Crystal  Space group  Functional  Result  lab value
As2 Au1 Ba1 Nb1  I-4m2  r2SCAN meta-GGA  theoretical density 7.916 g/cm3; mean nearest-neighbour distance 2.793 Å; lattice parameter a 4.221 Å; unit-cell parameter c 13.59 Å; avg. NN distance at the Au site (4 neighbors) 2.613 Å  -
BiNbO4  I41/a  HSE06 hybrid DFT  theoretical density 7.583 g/cm3; mean nearest-neighbour distance 1.955 Å; lattice parameter a 5.312 Å; unit-cell parameter c 11.36 Å; avg. NN distance at the Nb site (4 neighbors) 1.860 Å  BiNbO4 (phase not stated): density = 7.297 g/cm³ (from XRD lattice parameters)
Al4 In1 La2 Sn3  Amm2  DFT (PBEsol)  theoretical density 5.881 g/cm3; mean nearest-neighbour distance 2.878 Å; lattice parameter a 6.228 Å; b-axis lattice constant 6.228 Å; unit-cell parameter c 12.47 Å; avg. NN distance at the Sn site (5 neighbors) 2.803 Å  -
Cd1 Mg2 O4 Zn1  I-4  HSE06 hybrid DFT  theoretical density 4.695 g/cm3; mean nearest-neighbour distance 1.999 Å; lattice parameter a 4.695 Å; unit-cell parameter c 9.319 Å; Cd–neighbour distance averaged over the 4 closest atoms 2.179 Å; Zn–neighbour distance averaged over the 4 closest atoms 2.000 Å  -